DFT results

[r2SCAN+rVV10] HfMgSe3 (Cmc21): calculated direct gap Eg,dir with spin-orbit coupling included = 1.61 eV